Simulation summary

| Compound | Symmetry | Case | Functional | Surface energy [J/m2] |
|---|---|---|---|---|
| AgSbSO₂F₆ | No. 14 | (101̄) facet, terminated by 4 F, with F beneath | r2SCAN meta-GGA | 0.12 |
| alpha-titanium nitride iodide | No. 59 | (001) facet, I-terminated, with Ti beneath | r2SCAN+rVV10 | 0.14 |
| ZrFe₄Al₈ | No. 139 | (110) facet, terminated by half a plane of Fe, with 2 Al beneath | r2SCAN meta-GGA | 2.10 |
| SrZn₂F₆ | No. 12 | (110) facet, F-terminated, with F and Zn beneath | r2SCAN meta-GGA | 0.44 |
| SrIr₂P₂ | No. 154 | (0001) facet, terminated by half a plane of Ir, with P beneath | r2SCAN meta-GGA | 1.45 |
| CaFePN | No. 129 | (100) facet, CaFePN-terminated, with CaFePN beneath | r2SCAN meta-GGA | 1.66 |
| ordered Ta₀.₂Nb₀.₈ | No. 87 | (110) facet, Nb-terminated, with Nb and Ta beneath | r2SCAN meta-GGA | 2.42 |
| K₂Mg(CO₃)₂·4H₂O | No. 14 | (100) facet, H-terminated, with O beneath | r2SCAN+rVV10 | 0.32 |
| YCo₃ | No. 166 | (0001) facet, terminated by half a plane of Co, with Y beneath | r2SCAN meta-GGA | 1.55 |
| Ag₂SnSe₃ | No. 44 | (010) facet, AgSe-terminated, with SnSe beneath | r2SCAN+rVV10 | 0.33 |
| ZnScRhO₄ | No. 74 | (110) facet, terminated by half a plane of Zn, with 2 O beneath | r2SCAN meta-GGA | 1.52 |
| IrSiTe | No. 14 | (010) facet, Si-terminated, with Te beneath | r2SCAN meta-GGA | 1.44 |
| Bi2Te3-type In2Te3 | R-3m | (10-11) surface, ending in Te over In and Te | r2SCAN+rVV10 | 0.42 |
| Tl₆TeO₆ | No. 148 | (112̄0) facet, Tl-terminated, with O beneath | r2SCAN meta-GGA | 0.19 |
| arsenic triselenide | No. 12 | (001) facet, As-terminated, with Se beneath | r2SCAN+rVV10 | 0.27 |
| PuO2 | Fm-3m | (331) surface, ending in O over Pu | r2SCAN meta-GGA | 1.13 |